Calculated properties

With r2SCAN+rVV10, we obtain for orthorhombic ordered MoTe₀.₅Se₁.₅ (Pbcm) a B0 of 45 GPa.

Calculations on triclinic ordered Ga₁.₇₅Al₀.₂₅O₃ (P1̄) with r²SCAN yield a lattice thermal conductivity along the most conductive direction at room temperature (BTE, r2SCAN) of 16.20 W/mK.